Computed values

Calculations on a (0001) slab of Pd3Ni (space group P63/mmc) (t_film = 4.4 Å) with DFT (r2SCAN) yield a surface energy of 1.39 J/m².
With hybrid DFT (HSE06), we obtain for MgRh4Zn3 (space group R-3m) (remark: doubtful: it includes the strain energy of another functional's geometry) a formation energy of -0.56 eV per atom.